| crystal | system | method | remark | result |
|---|---|---|---|---|
| amorphous InGaZnO4 (cooled at 3 K/ps) | Zn atom (neighbours O at 2.02, 2.04, 2.10 and 2.11 Å; H at 1.76 Å; nearest metal Zn at 2.77 Å; 1.76 Å from the defect) at interstitial H (charge -1; as H on metal; nearest metals Zn at 1.8 Å, In at 2.0 Å, Zn at 2.1 Å, Ga at 3.1 Å and Ga at 3.4 Å) | LAK on r2SCAN geometries | such values missed their lab check; a learned potential made the glass; usually not the lowest form at this charge; includes a lasting rearrangement of the glass | quadrupole coupling C_Q of ⁶⁷Zn 21.6 MHz; field-gradient asymmetry η 0.18 |
| gas-phase reaction Ru(tmm)(CO)2 + Si(CH3)(OSiH3)3 → Ru(Si(OSiH3)3)(CH3)(tmm)(CO)2 | second reactant: a molecular model of a methyl; surface modeled: a low-k organosilicate; tmm: trimethylenemethane | ωB97X-D3(BJ) | the pair has a much lower bound form, so the molecule may stay on the site instead | reaction entropy at 298 K and 1 bar -208.9 J/(mol K); zero-point contribution to the reaction enthalpy 7.8 kJ/mol |
| wurtzite AlN with Y on 33.3% of the cation sites | (0001) film at +3% biaxial strain, one quasi-random Al32Y16N48 cell, single domain | DFT-PBEsol | not checked against measurements | piezoelectric constant e33 2.73 C/m²; piezoelectric constant e31 -0.64 C/m²; piezoelectric constant e15 -0.21 C/m²; piezoelectric constant e31,f of a clamped film -2.34 C/m² |
| gas-phase reaction BCl2(acac) → BCl(acac) + Cl | acac: acetylacetonato | a collision-limit estimate on r2SCAN-D4//PBE0-D3(BJ) | not checked against measurements | log10 of an upper bound on the high-pressure rate constant in s⁻¹ (200 °C) -18.4; log10 of an upper bound on the high-pressure rate constant in s⁻¹ (300 °C) -12.2; log10 of an upper bound on the high-pressure rate constant in s⁻¹ (400 °C) -7.8 |
| CCCCC(a) → CCCC(a) + C(a) on the ruthenium (10-15) surface | - | optB88-vdW//rev-vdW-DF2 | not checked against measurements | reaction energy (each species adsorbed separately) -0.52 eV |
| amorphous Si3N4, surface groups: 4.3 NH2/nm² + 4.3 NH/nm² | reaction RuO4 → RuO4* (in which the surface's Si-N bond parts) at a full inhibitor layer of 2,2,6,6-tetramethyl-3,5-heptanedione (enol) (bound by Hthd + NH2* → C11H19O2* + NH3; 1.7 per nm²), less one molecule per cell,, slab cell with a surface area of 1.16 nm² | r2SCAN+rVV10 | not checked against measurements; from a constrained structure, not a true saddle; its edge-sharing tetrahedra may be unusually reactive; one patch of a glass that a learned potential made; the reference layer relaxed to a lower form; the slab has a lower form | transition-state energy (relative to the separated reactants) 3.43 eV; activation barrier (from the adsorbed state) 4.21 eV; shift of the transition-state energy by the inhibitor (inhibited less uninhibited surface, each at its best site) 3.02 eV |
| AlN (aluminum nitride) | O interstitial (O_i), 1×10²⁰ defects per cm³ in the +1 charge state, 1 unpaired spin each, without phonon-carrier scattering, isotropic average | HSE06 (partly with r2SCAN force constants) + T-matrix and Boltzmann transport | the same calculation in r2SCAN missed its lab check on dopants that give free carriers; the defect's scattering is probably a little low; leaves out scattering by the defect's spin or reorientation | lattice thermal conductivity at 300 K (free paths limited by boundaries to 20 nm) 28.9 W/(m K); lattice thermal conductivity at 300 K (free paths limited by boundaries to 100 nm) 60.9 W/(m K); lattice thermal conductivity at 300 K (free paths limited by boundaries to 1000 nm) 110 W/(m K) |
| aniline adsorbed on bare Cu2O(111) | associative (non-dissociative) adsorption at 0.81 nm⁻² | rev-vdW-DF2//r2SCAN+rVV10 | - | adsorption energy (negative if bound) -1.56 eV |